Calculated properties

When tetragonal perovskite BaTiO3 (+0.5% uniaxial strain parallel to [001]) is calculated with MACE-MPA-0 (machine-learned potential), the wavenumber of the lowest-lying optical phonon at the Brillouin zone centre (negative if imaginary) is -143.4 1/cm.

We ran r²SCAN on ordered Ge0.25Si0.75O2 in No. 143 and found that its orientationally averaged effective hole mass (harmonic average) is 1.907 m_0.

When an isolated sheet of In2Te3 (in the Sb2Te3 lattice) is calculated with GGA-PBE, the calculated lowest direct bandgap is 0.911 eV.

When CuSn2CdO4 in No. 6 is calculated with GGA-PBE, the formation enthalpy is -0.8 eV per atom.

We ran PBE+D3(BJ) on AuScCl4 in No. 12 and found that its volume per atom is 26 A^3/atom.

We ran GGA-PBEsol on an isolated sheet of AlBAs2 and found that its calculated lowest direct bandgap is 1.553 eV.

When CuCd4As3 in No. 187 (P = 1 GPa) is calculated with GGA-PBEsol, the volume per atom is 21 A^3/atom.

We ran GGA-PBEsol on Ti5Ge3 in P63/mcm (+3% uniaxial strain along [0001]) and found that its DOS within ~0.4 eV of EF is 0.791 states/eV per atom, its E_strain is 10.55 meV/atom and its uniaxial normal stress (compression negative) is 6.986 GPa.